## NaSb3O9 in No. 191
PET-OMAD-S (machine-learned potential) results
atomic volume: 14 Å3/atom

## MgZnAl4O8 in F-43m
PBE results
remark: doubtful: it includes the strain energy of another functional's geometry
enthalpy of formation: -2.7 eV/atom